First-principles data

## Gd-doped, O-deficient tetragonal HfO<sub>2</sub> (P42/nmc) with Gd on 12.5% of cation sites and compensating vacancies on 3.12% of O sites, clamped to the polar phase's (111) plane at 0% biaxial strain, in its own lowest orientation, one quasi-random Hf28Gd4O62 cell
r2SCAN+rVV10 results
remark: the tetragonal cell is distorted, and is tetragonal only on average
Born effective charge Z* of Gd (average): 4.02 e
Born effective charge Z* of Hf (average): 5.21 e
Born effective charge Z* of O (average): -2.61 e